a mean-field microkinetic model on RPBE//rev-vdW-DF2 (worse than guessing on published processes) run on thermal ALD of Mo on Mo(110) from MoCl4, then Si2H6, doses: 10 Pa for 2 s then 100 Pa for 10 s, with 5 s purges (remark: this model missed its lab check; some by-products' volatility is assumed; self-limited growth) finished: net Mo deposition per ALD cycle at 400 °C = 4.5 atoms/nm²